1. low-density amorphous InGaZnO₄ (5.24 g/cm³), O atom (bonded to 2 In and 1 Ga at 1.84 to 2.38 Å), melt-quench model no. 8, without defects: HSE06 on r2SCAN geometries (remark: such values missed their lab check; a learned potential made the glass) electric quadrupole coupling constant C_Q of the O-17 nucleus 5.28 MHz
2. amorphous indium gallium zinc oxide with an atomic ratio of In:Ga:Zn = 2:3:1, O atom (bonded to 1 In, 1 Ga and 1 Zn at 1.87 to 2.08 Å), melt-quench model no. 2, without defects: LAK on r2SCAN geometries (remark: such values missed their lab check; a learned potential made the glass) electric quadrupole coupling constant C_Q of the O-17 nucleus 4.71 MHz
3. amorphous In-Ga-Zn oxide (In:Ga:Zn = 4:1:1), O atom (bonded to 2 Ga and 1 Zn; 2.82 Å from the defect) at an O vacancy holding one H (charge -1; as H on metal; the missing O was bonded to 3 In and 1 Ga; nearest metals In at 2.2 Å, In at 2.2 Å, Ga at 2.6 Å, In at 2.9 Å and In at 3.0 Å): HSE06 on r2SCAN geometries (remark: such values missed their lab check; a learned potential made the glass; metals trap two of the electrons, and in HSE06 such forms are almost never as stable as charge +1; includes a lasting rearrangement of the glass) electric quadrupole coupling constant C_Q of the O-17 nucleus 4.16 MHz
4. amorphous indium gallium zinc oxide with an atomic ratio of In:Ga:Zn = 2:1:3, O atom (bonded to 1 In and 3 Zn; 3.90 Å from the defect) at interstitial H (charge +1; as a hydroxyl; nearest metals Zn at 2.3 Å, Zn at 2.3 Å, Zn at 2.7 Å, Zn at 2.7 Å and Ga at 2.8 Å): r²SCAN (remark: such values missed their lab check; a learned potential made the glass) electric quadrupole coupling constant C_Q of the O-17 nucleus -2.18 MHz, quadrupolar asymmetry 0.14
5. amorphous InZnO_x (In/Zn = 5/1), O atom (bonded to 2 In and 2 Zn at 1.95 to 2.26 Å), melt-quench model no. 1, without defects: LAK on r2SCAN geometries (remark: such values missed their lab check; a learned potential made the glass) electric quadrupole coupling constant C_Q of the O-17 nucleus 3.12 MHz
6. amorphous indium gallium zinc oxide with an atomic ratio of In:Ga:Zn = 1:3:6, O atom (bonded to 1 In and 3 Zn; 3.31 Å from the defect) at an O vacancy holding one H (charge -1; as H on metal; the missing O was bonded to 2 In, 1 Ga and 1 Zn; nearest metals In at 2.0 Å, Zn at 2.0 Å, Ga at 2.5 Å, In at 2.6 Å and Zn at 3.1 Å): r²SCAN (remark: such values missed their lab check; a learned potential made the glass; the structure isn't a minimum in HSE06; metals trap two of the electrons, and in HSE06 such forms are almost never as stable as charge +1; includes a lasting rearrangement of the glass) electric quadrupole coupling constant C_Q of the O-17 nucleus -2.40 MHz, quadrupolar asymmetry 0.75
7. amorphous In-Zn oxide (In:Zn = 1:3), O atom (bonded to 1 In and 3 Zn; 3.33 Å from the defect) at an O vacancy (charge 0; the missing O was bonded to 1 In and 3 Zn; nearest metals Zn at 1.7 Å, Zn at 1.8 Å, In at 2.0 Å, Zn at 2.4 Å and In at 3.3 Å): LAK on r2SCAN geometries (remark: such values missed their lab check; a learned potential made the glass) electric quadrupole coupling constant C_Q of the O-17 nucleus 1.82 MHz
8. amorphous GaZnO_x (Ga/Zn = 1/2), O atom (bonded to 4 Zn; to 1 Ga and 2 Zn without the defect; 3.77 Å from the defect) at an O vacancy holding one H (charge -1; as H on metal; the missing O was bonded to 2 Ga and 2 Zn; nearest metals Ga at 1.8 Å, Zn at 2.6 Å, Zn at 2.8 Å, Zn at 3.3 Å and Zn at 3.4 Å): HSE06 on r2SCAN geometries (remark: such values missed their lab check; a learned potential made the glass; metals trap two of the electrons, and in HSE06 such forms are almost never as stable as charge +1; includes a lasting rearrangement of the glass) electric quadrupole coupling constant C_Q of the O-17 nucleus 2.70 MHz
9. amorphous In-Ga-Zn oxide (In:Ga:Zn = 4:2:3), O atom (bonded to 2 Ga and 1 Zn at 1.85 to 1.89 Å), defect-free, quenched sample 6: r2SCAN with semicore states (remark: such values missed their lab check; a learned potential made the glass) electric quadrupole coupling constant C_Q of the O-17 nucleus 4.82 MHz
10. amorphous In-Ga-Zn oxide (In:Ga:Zn = 10:1:1), O atom (bonded to 1 In, 1 Ga and 1 Zn; 3.46 Å from the defect) at interstitial H (charge -1; as H on metal; nearest metals In at 2.0 Å, In at 2.0 Å, In at 2.5 Å, In at 3.0 Å and Zn at 3.1 Å): HSE06 on r2SCAN geometries (remark: such values missed their lab check; a learned potential made the glass; usually not the lowest form at this charge) electric quadrupole coupling constant C_Q of the O-17 nucleus 5.79 MHz
11. In₂O₃ (amorphous), O atom (bonded to 3 In; 2.80 Å from the defect) at interstitial H (charge +1; as a hydroxyl; nearest metals In at 2.6 Å, In at 2.8 Å, In at 2.9 Å, In at 3.2 Å and In at 3.3 Å): LAK on r2SCAN geometries (remark: such values missed their lab check; a learned potential made the glass) electric quadrupole coupling constant C_Q of the O-17 nucleus 5.05 MHz
12. amorphous In-Ga-Zn oxide (In:Ga:Zn = 2:1:1), O atom (bonded to 3 In and 1 Zn at 1.93 to 2.49 Å), defect-free, quenched sample 2: LAK on r2SCAN geometries (remark: such values missed their lab check; a learned potential made the glass) electric quadrupole coupling constant C_Q of the O-17 nucleus 1.70 MHz
13. amorphous indium gallium zinc oxide with an atomic ratio of In:Ga:Zn = 1:3:2, O atom (bonded to 1 In, 1 Ga and 1 Zn; 3.39 Å from the defect) at an O vacancy (charge 0; the missing O was bonded to 2 In, 1 Ga and 1 Zn; nearest metals In at 1.4 Å, Ga at 1.6 Å, In at 2.5 Å, Zn at 2.6 Å and Ga at 3.7 Å): HSE06 on r2SCAN geometries (remark: such values missed their lab check; a learned potential made the glass) electric quadrupole coupling constant C_Q of the O-17 nucleus 5.08 MHz
14. amorphous InGaO_x (In/Ga = 1/1), O atom (bonded to 2 In and 1 Ga; 2.95 Å from the defect) at an O vacancy holding one H (charge -1; as H on metal; the missing O was bonded to 1 In and 2 Ga; nearest metals Ga at 1.9 Å, Ga at 2.1 Å, In at 2.2 Å, In at 3.5 Å and Ga at 3.7 Å): HSE06 on r2SCAN geometries (remark: such values missed their lab check; a learned potential made the glass; metals trap two of the electrons, and in HSE06 such forms are almost never as stable as charge +1; the sign means little, as η is near 1) electric quadrupole coupling constant C_Q of the O-17 nucleus 5.45 MHz
15. amorphous In-Ga-Zn oxide (In:Ga:Zn = 2:2:1), O atom (bonded to 4 In at 2.13 to 2.23 Å), defect-free, quenched sample 5: LAK on r2SCAN geometries (remark: such values missed their lab check; a learned potential made the glass) electric quadrupole coupling constant C_Q of the O-17 nucleus 2.54 MHz
16. amorphous indium gallium zinc oxide with an atomic ratio of In:Ga:Zn = 2:1:2, O atom (bonded to 1 In and 2 Zn; to 2 In and 2 Zn without the defect; 3.64 Å from the defect) at interstitial H (charge +1; as a hydroxyl; nearest metals In at 2.6 Å, In at 2.7 Å, Zn at 2.7 Å, Zn at 2.8 Å and Zn at 3.0 Å): HSE06 on r2SCAN geometries (remark: such values missed their lab check; a learned potential made the glass; the sign means little, as η is near 1) electric quadrupole coupling constant C_Q of the O-17 nucleus -4.74 MHz